manganese disulphide [Fd-3m, No. 227], +0.75% uniaxial strain along [111] / GGA-PBE / total magnetic moment per atom: 0.96 μ_B/atom
Co2Ag2AlAs [P3m1, No. 156], +1.5% uniaxial strain along [0001] / GGA-PBE (remark: doubtful) / total magnetic moment per atom: 0.01 μ_B/atom
EuSrO2 [P2/m, No. 10] / r²SCAN / total magnetic moment per atom: 1.75 μ_B/atom
CoNiSi2 [Pmm2, No. 25] / DFT-LDA / total magnetic moment per atom: 0.00 μ_B/atom
SrInVO4 [I4mm], at 7.5 GPa / r²SCAN (remark: doubtful: the cells may be in different spin or electronic states, so their differences needn't come from the stated change) / total magnetic moment per atom: 0.21 μ_B/atom
Li3Co3AgO6 [P1, No. 1] / PBE+U / total magnetic moment per atom: 0.00 μ_B/atom
iron monostannide [P6/mmm, No. 191], on the lattice of FeGe / GGA-PBE / total magnetic moment per atom: 0.62 μ_B/atom
KBiV2O7 [Pmc21] / r²SCAN / total magnetic moment per atom: 0.00 μ_B/atom
VCo2NiSi2 [Pmc2_1, No. 26] / DFT-LDA / total magnetic moment per atom: 0.31 μ_B/atom
corundum-type divanadium trioxide, spins alternating (10-10) planes / GGA-PBE / total magnetic moment per atom: 0.00 μ_B/atom
vanadium(IV) oxide [Fm-3m, No. 225] / r²SCAN / total magnetic moment per atom: 0.33 μ_B/atom
VNbSe4 [Cmmm, No. 65], +2% biaxial strain in the (001) plane / GGA-PBEsol / total magnetic moment per atom: 0.10 μ_B/atom